DFT results

PBEsol on HSE06 geometries run on α-quartz silicon(IV) oxide in #154, N–P defect pair (NO–PSi), charge -1, spin 1/2, about C1 symmetry, nucleus: O with 1 Si at 1.61 Å and 1 P at 1.65 Å, 1.65 Å from the atom with the most spin (remark: this charge is never the stable one) finished: ¹⁷O A_iso = -56.7 MHz, electron–nuclear dipolar coupling constant T for ¹⁷O (A∥ = A_iso + 2T) = -2.10 MHz, C_Q(¹⁷O) = -7.10 MHz, ∫(ρ↑ − ρ↓) dV over the atom's Voronoi cell = 0.020 electrons